DFT results

According to HSE06-D3(BJ) on r²SCAN+rVV10 geometries, a bilayer of ZrSSe (Se-Zr-S from the bottom) on GaSe in AbbA AbC stacking (sites lettered from the bottom, anions in capitals, strained to a common lattice) (remark: not checked against measurements; sensitive to the layer spacing, which this method didn't relax) has an energy relative to AbbA BcA stacking of 117.04 meV per unit cell.